(101) face of alpha-cristobalite SiO2 carrying 4.9 hydroxyls per square nanometre as single silanols, Cl atom (bonded to W; accepting an H bond from O; one of 2 alike) of intact adsorbed WCl5, areal coverage of 0.61 per square nanometer / HSE06 ΔSCF on r2SCAN+rVV10 geometries (remark: not checked against measurements) / Cl 2p3/2 BE shift (reference: Cl attached to H in HCl vapor): -2.97 eV